Simulation summary

N12 predicts that the (100) surface of CaPt2AlSi (space group P4/nmm) (12.4 Å film) has an average DOS within approximately ±0.2 eV of the Fermi level of 0.504 states/eV per atom.
DFT-r2SCAN predicts that the (100) surface plane of Pd4AgSn intermetallic (space group No. 12) (slab thickness = 4.2 Å) (remark: doubtful) has an average DOS within approximately ±0.2 eV of the Fermi level of 0.655 states/eV per atom.
HSE06+D3(BJ) gives a nanosheet of TaWS3Se (space group No. 6) (2L) an average DOS within approximately ±0.2 eV of the Fermi level of 0.274 states/eV per atom.
DFT-r2SCAN gives the (110) surface plane of tantalum tungsten silicide TaWSi4 (space group No. 123) (slab thickness = 11.4 Å) an average DOS within approximately ±0.2 eV of the Fermi level of 0.502 states/eV per atom.
WC predicts that the (100) surface of MgZr2Sn (space group I4/mmm) (6.5 Å film) has an average DOS within approximately ±0.2 eV of the Fermi level of 0.964 states/eV per atom.
mTASK predicts that the (11-20) surface plane of MgZnIn intermetallic (space group No. 187) (slab thickness = 13.9 Å) has an average DOS within approximately ±0.2 eV of the Fermi level of 0.351 states/eV per atom.
DFT-HSE06 predicts that the (10-10) surface of SrCaF2 (space group R-3m) (11.8 Å film) has an average DOS within approximately ±0.2 eV of the Fermi level of 0.234 states/eV per atom.
MS1 predicts that a (001) thin film of WCr2 intermetallic (roughly 13 angstroms thick) (remark: doubtful) has an average DOS within approximately ±0.2 eV of the Fermi level of 0.430 states/eV per atom, a spin polarisation of the electronic states near the Fermi level of -2.31 % and a maximum site-projected spin moment of 2.329 μ_B.
rev-vdW-DF2 gives the (100) surface plane of SrPdZnSn2 intermetallic (space group No. 129) (slab thickness = 9.1 Å) (remark: doubtful) an average DOS within approximately ±0.2 eV of the Fermi level of 0.588 states/eV per atom.
BLYP predicts that the hafnium titanium carbide HfTi2C (space group No. 65) has an average DOS within approximately ±0.2 eV of the Fermi level of 0.831 states/eV per atom and a mean Fermi velocity ⟨v_F⟩ of 2.792 10⁵ m/s.
DFT-HSE06 predicts that a (10-10) thin film of titanium tin antimonide Ti6SnSb2 (film thickness ~12 Å, plane indexed on the ordered lattice, Ta replacing the outermost Ti atoms) has an average DOS within approximately ±0.2 eV of the Fermi level of 0.482 states/eV per atom.
DFT (LDA) predicts that a (110) thin film of TiTa2Ru4Al intermetallic (thickness ≈ 9 Å, Ir substituted for the outermost Al) has an average DOS within approximately ±0.2 eV of the Fermi level of 0.727 states/eV per atom.